First-principles data

r²SCAN+U run on Mg2VWO6 (P1) finished: nearest neighbours (W–O) = 1.88 Å, nearest neighbours (V–O) = 1.95 Å, nearest neighbours (Mg–O) = 2.01 Å
DFT-r2SCAN run on monoclinic TiPd3Zn (C2/c) finished: formation energy = -0.59 eV/atom